Computed values

crystal; case; theory; remark; Bader charge of O (with the core hole, counting its charge) [e]
bare hexagonal La₂O₃(0001) surface; "surface O atom (bonded to 3 La, and to Si of the adsorbate; 0.5 Å above the adsorbate-free surface's top heavy atom) beside reacted Si2H6 (split into SiH3 (on O) and SiH3 (on La)), coverage 0.83 × 10¹⁴ cm⁻²"; r2SCAN on r2SCAN+rVV10 geometries; "other products may be lower; a little less sure, as it converged slowly"; -0.92